DFT results

CuNiPTe2 [Cmc2_1, No. 36], keeping the PtCuPTe2 lattice; PBEsol+DMFT; computed band gap 0.00 eV
AlPd2 [P6_3/mmc, No. 194]; PBEsol; volume 14.3 Å³ per atom
Cu2TlCsBr4 [I222, No. 23]; PET-MAD-S 1.6+D3(BJ) (machine-learned potential) (remark: without LO-TO splitting); top optical phonon 309 cm⁻¹
Al4Nb2Nd [I4/mmm, No. 139]; PET-OMat-S (machine-learned potential); shear modulus (Hill average) 68.75 GPa; Young's modulus (Hill average) 168.1 GPa; elastic constant C11 197.2 GPa; elastic constant C12 62.80 GPa; elastic constant C13 54.61 GPa; elastic constant C33 172.5 GPa
zirconium ditelluride [R-3m, No. 166]; r2SCAN+rVV10; density of states within about 0.2 eV of the Fermi level 0.219 states/eV per atom; mean Fermi velocity 4.288 10⁵ m/s
Nb2ZrTi3GeSi2 [Amm2, No. 38]; r2SCAN; density 6.121 g/cm³; mean distance to the nearest neighbour 2.611 Å; lattice constant a 3.611 Å; lattice constant b 11.99 Å; lattice constant c 6.884 Å; mean distance from the Zr site to its 11 nearest neighbours 2.924 Å
H5NCl2 [Imm2, No. 44]; SevenNet-l3i5+D3(BJ) (machine-learned potential); volume 13.7 Å³ per atom
CrMo6Ta [Cm, No. 8]; MACE-MPA-0 (machine-learned potential); volume 15.6 Å³ per atom
ScNaAs2O7 [C2, No. 5], +1% biaxial strain parallel to (001); PBEsol; volume 13.3 Å³ per atom
FeRbCs2F6 [I4/m, No. 87], spin polarization neglected; LDA (remark: doubtful: it includes the strain energy of another functional's geometry); energy relative to the ferromagnetic start 558.3 meV per Fe atom
Co3ZrV2 [P4/mmm, No. 123]; vdW-DF-cx; density of states within about 0.2 eV of the Fermi level 1.066 states/eV per atom; spin polarisation near the Fermi level 25.26 %; largest spin moment on one atom 1.065 μB
Zn3BeHg2Mg2S8 [Pm, No. 6]; optB88-vdW (remark: doubtful: it includes the strain energy of another functional's geometry); energy of formation -0.92 eV per atom
dihafnium silicide [I4/mcm, No. 140], uniaxial [100] strain of +3%; PBEsol; density of states within about 0.2 eV of the Fermi level 0.412 states/eV per atom; energy relative to the unstrained cell 10.87 meV/atom; uniaxial stress, positive in tension 6.354 GPa
NS3F [Pc, No. 7]; PBEsol+D3(BJ); mean electron mass 1.29 electron masses
ReV2S6 [Cm, No. 8], uniaxial [010] strain of +1.5%, laterally clamped; rVV10; density of states within about 0.2 eV of the Fermi level 0.471 states/eV per atom; energy relative to the unstrained cell 2.272 meV/atom; uniaxial stress, positive in tension 2.765 GPa
NiCoFeV [Pmmm, No. 47]; MVS (remark: doubtful); density of states within about 0.2 eV of the Fermi level 0.446 states/eV per atom; mean Fermi velocity 3.345 10⁵ m/s; spin polarisation near the Fermi level -88.02 %; largest spin moment on one atom 2.439 μB
Co5Ni4 [I4/mmm], +0.75% shear strain between [001] and [110]; PBEsol; net moment 1.17 μB per atom
RhNiV2 [Cmcm, No. 63], uniaxial [100] strain of +3%; r2SCAN; longest distance from V to its first shell of neighbours 2.652 Å; mean transverse strain -1.227 %
Sn2Cu3Ag3 [Pmmm, No. 47]; HSE06; energy of formation 0.04 eV per atom
PbGa2Mn5 [I-4m2, No. 119]; r2SCAN (remark: not the ground state); energy of formation 0.04 eV per atom
AuAgCe2Si2 [P3m1, No. 156], uniaxial [1-100] strain of -4.5%; PBEsol+SOC; largest spin moment on one atom 0.644 μB; largest orbital moment on one atom, in size 0.496 μB
Cd2Pb4TeSSe4 [C2, No. 5], +1.6% biaxial strain parallel to (100); HSE06; computed band gap 0.93 eV
InB6N4As3 [Imm2, No. 44], -0.8% biaxial strain parallel to (010); PBEsol; volume 10.0 Å³ per atom
ZnRb2H4 [I4/mmm, No. 139]; DD-RSH-CAM; computed band gap 3.64 eV